Computed values

formula; space group; case; theory; remark; net magnetic moment reduction caused by one added H atom [μB]
LaPrNi₈Ru₂; Pmma; Hᵢ; r2SCAN; 4f moments left out; 1.50